First-principles data

| Crystal | Space group | Functional | Result |
|---|---|---|---|
| BiWO4F | C2/m | r2SCAN | CBM effective mass 2.30 m_e |
| Fe-Sn compound Fe<sub>3</sub>Sn | I4/mmm | r2SCAN | ρλ product along the least favorable axis 11.5 ×10⁻¹⁶ Ω m²; spin polarization P of the electric current 79 % |